Simulation summary

Bi₂S₃ [No. 56], +2.4% biaxial strain in (001), no Poisson relaxation
functional: MACE-MPA-0 (machine-learned potential)
total energy per atom referenced to zero strain: 5.189 meV atom⁻¹
half-trace of the in-plane stress tensor (compression negative): 1.067 GPa